SrLaRu2O6 (space group Pmn2_1) was studied in r2SCAN, where its volume equals 12 Å³/atom.
Within r2SCAN+U, Cs2Ni3RhF12 (space group R-3m) is found to have a magnetic moment of 0.3 μB/atom.
C10H16N2O9S3 (space group P-1) was studied in r2SCAN+rVV10, where its electron effective mass equals 17.00 m_e.
Within r2SCAN+U+rVV10, V2IBr5 (space group P1) is found to have a largest spin moment within a sphere of 1.82 μB.